Computed values

Calculations on H₆OsTh (R-3m) (4 GPa) with PBEsol yield a lowest optical phonon at the zone centre (negative if imaginary) of 82.07 cm⁻¹, a mean electronic relative permittivity of 10.01, a long-wavelength refractive index (mean over directions) of 3.164 and a birefringence (extraordinary less ordinary index) of 0.000.
Calculations on BiIZn (Cmcm) (+1.6% uniaxial strain parallel to [001]) with r2SCAN+D3(BJ) yield a lowest optical phonon at the zone centre (negative if imaginary) of 13.38 cm⁻¹.